Calculated properties

We ran rev-vdW-DF2 on Pb7GeO8 (space group Cm) (keeping the Sn7GeO8 lattice) (remark: doubtful) and found that its reciprocal of the direction-averaged inverse hole effective mass is 3.701 m_0.
We ran PBE on Zn4S3Se (space group P3m1) (+2% uniaxial strain along [0001]) and found that its reciprocal of the direction-averaged inverse hole effective mass is 0.385 m_0.
When demicheleite-(I) (BiSI) (space group Pnma) is calculated with LDA (remark: doubtful), the reciprocal of the direction-averaged inverse hole effective mass is 0.503 m_0.
When GdGaO3 (space group R3c) is calculated with PBE+U, the reciprocal of the direction-averaged inverse hole effective mass is 2.012 m_0 and the highest spin magnetic moment among all atomic sites is 6.844 Bohr magnetons.
When TiSn2S3Se3 (space group P3m1) (ε_biax = +0.8% in the (0001) plane) is calculated with PBE+D3(BJ) (remark: doubtful: the gap is so narrow that the bands may be inverted), the reciprocal of the direction-averaged inverse hole effective mass is 0.711 m_0.
When MgLaLuO4 (space group I4mm) (at 3 GPa) is calculated with PBEsol (remark: doubtful), the reciprocal of the direction-averaged inverse hole effective mass is 2.235 m_0.
We ran r2SCAN on ordered Mg0.5Zn0.5O (space group P-3m1) (uniaxial strain ε = -1.2% along [11-20]) and found that its reciprocal of the direction-averaged inverse hole effective mass is 1.297 m_0, its strain energy is 1.173 meV per atom and its σ_uniaxial (tensile > 0) is -3.322 GPa.
When PbFCl (PbFCl type, P4/nmm) at ambient pressure is measured, the melting point is 874 K. We ran PBEsol on matlockite (PbFCl) (space group P4/nmm) (at 6 GPa) and found that its reciprocal of the direction-averaged inverse hole effective mass is 0.786 m_0 and its melting point is 1236 K.
We ran PBEsol on Sr3WO6 (space group R-3) (keeping the Ca3WO6 lattice) and found that its reciprocal of the direction-averaged inverse hole effective mass is 3.240 m_0.
When La2ScAlO6 (space group I4/m) is calculated with PBEsol, the reciprocal of the direction-averaged inverse hole effective mass is 1.019 m_0.
When KGaSiO4 (space group P6_3) is calculated with SCAN, the reciprocal of the direction-averaged inverse hole effective mass is 2.550 m_0.
We ran PBEsol on BaCaHfZrO6 (space group F-43m) (keeping the SrCaHfZrO6 lattice) (remark: doubtful) and found that its reciprocal of the direction-averaged inverse hole effective mass is 1.216 m_0.